4H-SiC, Cᵢ-P_C pair, 4H host, C1-symmetric defect of net charge +1 by HSE06 at r2SCAN's lattice -> bond length C-C (at the defect) 1.487 Å